First-principles data

## aqueous cleavage of the Ge-H bond of GeH3-H by F⁻ with NH4⁺, 3 further explicit waters, etchant at 1 mol/L, its parts already together, direct path with no adduct
ωB97M-V/C-PCM//B3LYP-D4 results
remark: this method missed its lab check
Gibbs energy change ΔG for forming the prereaction complex from the separated reactants at 25 °C: 39.8 kJ mol⁻¹
ΔG_TS relative to the free reactants at 25 °C (Ge–F formed, Ge–H broken, H transferred): 149.3 kJ mol⁻¹
free energy of the product complex with respect to the isolated reactants at 25 °C: 37.1 kJ mol⁻¹

## α-cristobalite SiO₂ (101) with silanol number α_OH = 4.9 nm⁻² (single silanols), C atom (in C3H8O3V; bonded to H, O and 2 C) of the adsorbed product of the step O-VO(OiPr)2* + H2O → O-VO(OH)(OiPr)* + iPrOH (earlier: VO(OiPr)3 binds at O-H and loses OiPr as iPrOH), coverage 0.61 per nm²
r²SCAN on r²SCAN+rVV10 geometries results
remark: the product may have lower forms
initial-state Bader charge of C (no core hole): 0.46 e
final-state Bader charge of C, including the core-hole charge: -0.58 e
extra electrons in the adsorbate's Bader volumes with the core hole relative to the ground state (overestimate of charge transfer): 0.12

## H/TiN(100) at a coverage of 5.6 atoms/nm² on the initially bare surface, recoil ejection of TiH from the surface, kick along the outward normal to the group TiH as a whole with ligands that it shared with its neighbours, which has 4 Ti-N and 3 H-Ti bonds to the surface and whose Ti lies 2.37 Å below the highest atom, 0.71 nm² cell at 0 K, one trajectory after a recoil of 9.044 eV
r²SCAN molecular dynamics results
highest force resisting detachment of TiH from the surface: 4.66 eV/Å
vertical displacement of TiH at maximum force: 1.74 Å
off-normal angle of the TiH trajectory as it gets clear of the surface: 31 deg
tangential translational energy of the TiH fragment as it breaks free of the surface: 0.17 eV
internal kinetic energy E_kin,int of TiH on clearing the surface: 0.06 eV
instantaneous kinetic energy of the substrate atoms as the TiH breaks clear: 0.82 eV

## H-covered Si(110) with one adatom bound to each topmost Si, etch step I2(g) → I (on the site's neighbour I) + I (on the site's neighbour Si), with the surface's Si-Si (the named bond) parted (the first reaction of I2 near the Si-Si chain bond of (*Si)(*SiH)SiI2; once the site has reacted with 1 HI), 1.25 nm² cell
transition-state theory on HSE06-D3(BJ)//r²SCAN+rVV10 with a ωB97M-V cluster correction results
remark: r2SCAN+rVV10 missed its lab check on barriers; a barrierless path may exist; a lower path may exist; another bond may react more easily
log₁₀ of the barrier-crossing rate (s⁻¹ per free site) from the gas phase at 25 °C and 1 Torr: -16.6
log₁₀ of the barrier-crossing rate (s⁻¹ per free site) from the gas phase at 250 °C and 1 Torr: -8.5
log₁₀ of the barrier-crossing rate (s⁻¹ per free site) from the gas phase at 600 °C and 1 Torr: -4.0
log10 of the rate constant in s⁻¹ for reaction from the adsorbed state at 25 °C: -13.9
log10 of the rate constant in s⁻¹ for reaction from the adsorbed state at 250 °C: -2.4
log10 of the rate constant in s⁻¹ for reaction from the adsorbed state at 600 °C: 3.8

## a single Ti adatom at a close-packed step of Pt(100)
r²SCAN+rVV10 results
remark: this method missed its lab check on metal adatoms; the adatom is metastable, as it's lower once it enters or rearranges the surface; the program warned about an electronic state
atomic adsorption energy at the ascending step edge, relative to the free atom (negative if bound): -7.918 eV

## hexagonal indium mononitride, Au_In defect
HSE results
remark: this method missed its lab check
max. stable charge state q: 2 e
lowest stable charge state q: 0.00 e

## vitreous CaMgSi₂O₆, reaction Si-O + HF → Si-F + H-O of one molecule with one Si-O bond, at one 1.67 Å bond picked as typical, with the attacked Si bonded to 4 O, and the leaving O to 2 Si and 1 Ca at angles of 88° and 111° to the bond, in the product
r²SCAN+rVV10 results
remark: a learned potential made the glass; other bonds change too
atoms-in-molecules (AIM) charge on the Si undergoing attack: 3.20 e
Bader charge of the leaving oxygen: -1.51 e
q_Bader(F of the molecule): -0.88 e
AIM charge on the hydrogen atom being transferred: 0.68 e

## clean (110) surface of molybdenum, band of the symmetric Mo-C stretch of CH3 bonded to three Mo (mixed with the rock of CH3 bonded to three Mo; one mode per cell) at the reacting site after the step GaMe3 → GaMe2* + Me*, 1.1 nm² cell
rev-vdW-DF2 results
remark: such values missed their lab check in r2SCAN+rVV10; the product may have lower forms
harmonic frequency ω: 414 1/cm

## decomposition of adsorbed HfI₄ to adsorbed HfI₃ and adsorbed I on silicon-terminated HfSi(210) (indexed with b < c < a)
RPBE//rev-vdW-DF2 results
remark: this method puts whole depositions too far uphill
surface reaction energy ΔE, each adsorbate in its own cell: -0.16 eV

## trimolybdenum silicide (#223), vacancy-mediated antimony diffusion, on Mo's site, paired with a vacancy of Mo
PBEsol on r²SCAN geometries results
remark: not checked against measurements; an upper bound; activation energies built on it missed their lab check
migration barrier in all three dimensions: 3.05 eV
highest saddle-point energy for solute jumps, relative to the most stable solute–vacancy pair: 2.81 eV

## 2H-aluminium nitride, Be_Al-C_N complex, charge +4, C1 symmetry, atom: the defect's Be, with 2 N and 1 C as neighbours
r²SCAN results
ω_E (stiffest axis, all other atoms clamped): 881 1/cm
Einstein wavenumber along the intermediate principal axis (all other atoms fixed): 663 1/cm
Einstein wavenumber along the softest principal axis (all other atoms fixed): 464 1/cm

## binding of NO₃⁻ to [Hg(NO₃)(H₂O)₅]⁺ in water to form [Hg(NO₃)₂(H₂O)₄] and H₂O, ligand, in any protonation state: nitrate
ωB97M-V/SMD//B3LYP-D4 with 12 explicit outer waters plus a DLPNO-CCSD(T) correction found without them results
remark: the same calculation in ωB97M-V/SMD missed its lab check; the method's mean absolute error on like measurements is 2.3 log units
log10 K_assoc at T = 25 °C: -1.6